Calculated properties

formula, case, method, remark, result
aqueous cleavage of the Si-Si bond of Si(OH)3-SiH2PH2 (a cluster model of phosphorus-doped silicon) by HF, "plus 3 explicit H2O, etchant conc. 1 M, proceeding associatively", ωB97M-V/SMD//B3LYP-D4, this method missed its lab check, "Gibbs energy barrier at 25 °C (largest rise from the reactants or any minimum reached first) 76.0 kJ/mol; log10 of the Eyring rate per bond in s⁻¹ (25 °C, 1 mol/L of etchant) -0.5; log10 of the second-order Eyring rate constant per bond in L mol⁻¹ s⁻¹ (25 °C, dilute limit) -0.5"
cleavage of the Si–Sn bond by aqueous HF2⁻ in the SiH2(OH)-SnH3 cluster model of SiGeSn, "plus 3 explicit H2O, etchant conc. 1 M, proceeding associatively", r2SCAN-D4/SMD//B3LYP-D4, "this method missed its lab check; rough, as its top isn't a saddle", "Gibbs energy barrier at 25 °C (largest rise from the reactants or any minimum reached first) 46.7 kJ/mol; log10 of the Eyring rate per bond in s⁻¹ (25 °C, 1 mol/L of etchant) 4.6"
"cluster-model (Si10, H-capped, (100)-like) edge SiH2-Si bond under oxidation by peracetic acid (PAA) with HF in aqueous solution", "1 mol dm⁻³ preassociated etchant, 3 further water molecules treated explicitly, oxidation in more than one elementary step", r2SCAN-D4/SMD//B3LYP-D4, this method missed its lab check, "Gibbs energy barrier at 25 °C (largest rise from the reactants or any minimum reached first) 110.1 kJ/mol; log10 of the Eyring rate per bond in s⁻¹ (25 °C, 1 mol/L of preassociated etchant) -6.5"
aqueous In–As oxidation reaction between H2O2 and the In(OH)2(H2O)–AsH2 molecular cluster model of InAs, "1 further explicit water, etchant at 1 mol/L, a second alternative to the lowest path found, multistep oxidation", ωB97M-V/SMD//B3LYP-D4, "this method missed its lab check; probably too high, as this functional overestimates saddles with a long O-O bond; the metal has fewer neighbors than in many solids, so may react far more easily than its film; the metal may hold too few waters; ωB97M-V's barriers on metals are below measured ones", Gibbs energy barrier at 25 °C (largest rise from the reactants or any minimum reached first) 130.2 kJ/mol
Si-Si scission by F⁻(aq) (Si model cluster: Si(SiH3)(OH)2-SiH3), "plus 6 explicit H2O, etchant conc. 1 M, proceeding associatively", ωB97M-V/C-PCM//B3LYP-D4, this method missed its lab check, "Gibbs energy barrier at 25 °C (largest rise from the reactants or any minimum reached first) 31.5 kJ/mol; log10 of the Eyring rate per bond in s⁻¹ (25 °C, 1 mol/L of etchant) 7.3"
cleavage of the Si–O bond by H3PO4 in water for the Si(OH)2F-OSiH3 cluster model of SiO2, "1 M etchant, 4 more waters treated explicitly, associative channel, distinct from the lowest-lying path found", PBE0-D3(BJ)/SMD//B3LYP-D4, this method missed its lab check, Gibbs energy barrier at 25 °C (largest rise from the reactants or any minimum reached first) 61.5 kJ/mol
"aqueous oxidation of the Si-H bond of Si-H at a corner of a ten-atom cage cut from silicon and capped with H, as on a (111) face (a cluster model of silicon) by ClO⁻", "reactants plus 3 explicit H2O, etchant conc. 1 M, multistep oxidative route", ωB97M-V/SMD//B3LYP-D4, "this method missed its lab check; only the oxidant's O transfer was searched, and its Cl transfer may be much faster", "Gibbs energy barrier at 25 °C (largest rise from the reactants or any minimum reached first) 94.0 kJ/mol; log10 of the Eyring rate per bond in s⁻¹ (25 °C, 1 mol/L of etchant) -3.7; log10 of the second-order Eyring rate constant per bond in L mol⁻¹ s⁻¹ (25 °C, dilute limit) -3.7"
cleavage of the Cd–Se bond by aqueous OH⁻ in the Cd(OH)(H2O)2-SeH cluster model of CdSe, "extra explicit H2O: 3, etchant: 1 mol/L, reaction type: hydrolysis", LC-ωPBE-D3(BJ)/SMD//B3LYP-D4, "this method missed its lab check; the metal has fewer neighbors than in many solids, so may react far more easily than its film; the metal may hold too few waters; ωB97M-V's barriers on metals are below measured ones", "Gibbs energy barrier at 25 °C (largest rise from the reactants or any minimum reached first) 57.3 kJ/mol; log10 of the Eyring rate per bond in s⁻¹ (25 °C, 1 mol/L of etchant) 2.8"
attack by two HF(aq) on the SiN_x model cluster Si(NH2)(OH)2-NH2 with rupture of the Si–N bond, "explicit solvation by 3 extra waters, 1 molar etchant in preassociated form, associative channel", ωB97M-V/C-PCM//B3LYP-D4, this method missed its lab check; ωB97M-V's Si-N barriers are far below those from measured etch rates, "Gibbs energy barrier at 25 °C (largest rise from the reactants or any minimum reached first) 39.0 kJ/mol; log10 of the Eyring rate per bond in s⁻¹ (25 °C, 1 mol/L of preassociated etchant) 6.0"
reaction of aqueous F⁻ and NH4⁺ with Si(SiH3)2(OH)-H that breaks its Si-H bond (a cluster representing silicon), "explicit solvation by 3 extra waters, 1 molar etchant in preassociated form, associative channel", PBE0-D3(BJ)/SMD//B3LYP-D4, this method missed its lab check, "Gibbs energy barrier at 25 °C (largest rise from the reactants or any minimum reached first) 64.1 kJ/mol; log10 of the Eyring rate per bond in s⁻¹ (25 °C, 1 mol/L of preassociated etchant) 1.6"
aqueous etch step in which F⁻ breaks the Si-O bond of Si(OH)3-OH, "plus 2 explicit H2O, etchant conc. 1 M, proceeding associatively", DLPNO-CCSD(T)/CBS//B3LYP-D4 plus ωB97M-V/SMD solvation, this method missed its lab check, "Gibbs energy barrier at 25 °C (largest rise from the reactants or any minimum reached first) 64.0 kJ/mol; log10 of the Eyring rate per bond in s⁻¹ (25 °C, 1 mol/L of etchant) 1.6"
hydrolysis of the Si–N bond in the silicon nitride cluster model Si(OH)3-NHSiH3 by water in aqueous solution, "associative reaction in pure water with 4 more waters included explicitly, alternative to the lowest route found", PBE0-D3(BJ)/SMD//B3LYP-D4, this method missed its lab check; ωB97M-V's Si-N barriers are far below those from measured etch rates, Gibbs energy barrier at 25 °C (largest rise from the reactants or any minimum reached first) 85.0 kJ/mol
Zr–O bond cleavage in the zirconium silicate cluster model ZrF3–OSi(OH)3 by HF with H3O⁺ in aqueous solution, "+3 explicit H2O, 1 M etchant in already associated form, alternative to the lowest route found, entering ligand binds the metal first", ωB97M-V/C-PCM//B3LYP-D4, "this method missed its lab check; the metal has fewer neighbors than in many solids, so may react far more easily than its film; the metal may hold too few waters; ωB97M-V's barriers on metals are below measured ones; forms with a further bridge, which can be much lower, were left out", Gibbs energy barrier at 25 °C (largest rise from the reactants or any minimum reached first) 25.2 kJ/mol
Si–H oxidation in Si(SiH3)3–H (Si cluster model) by H2O2(aq), "stepwise oxidation mechanism, +1 explicit H2O, 1 M etchant", DLPNO-CCSD(T)/CBS//B3LYP-D4 plus ωB97M-V/SMD solvation, this method missed its lab check, "Gibbs energy barrier at 25 °C (largest rise from the reactants or any minimum reached first) 165.5 kJ/mol; log10 of the Eyring rate per bond in s⁻¹ (25 °C, 1 mol/L of etchant) -16.2"
"aqueous OH⁻ cleavage of the Si-As bond of the SiF3-AsH2 cluster, a model of arsenic-doped silicon", "plus 3 explicit H2O, etchant conc. 1 M, proceeding associatively", PBE0-D3(BJ)/SMD//B3LYP-D4, this method missed its lab check, "Gibbs energy barrier at 25 °C (largest rise from the reactants or any minimum reached first) 42.7 kJ/mol; log10 of the Eyring rate per bond in s⁻¹ (25 °C, 1 mol/L of etchant) 5.3"
cleavage of the In–N bond by aqueous HF2⁻ in the In(NH2)2(NH3)-NHIn(NH2)2(NH3) cluster model of InN, "3 additional explicit waters, etchant concentration 1 mol/L, via initial coordination of the entering group to the metal", LC-ωPBE-D3(BJ)/SMD//B3LYP-D4, "this method missed its lab check; the metal has fewer neighbors than in many solids, so may react far more easily than its film; the metal may hold too few waters; ωB97M-V's barriers on metals are below measured ones; forms with a further bridge, which can be much lower, were left out", "Gibbs energy barrier at 25 °C (largest rise from the reactants or any minimum reached first) 53.5 kJ/mol; log10 of the Eyring rate per bond in s⁻¹ (25 °C, 1 mol/L of etchant) 3.4"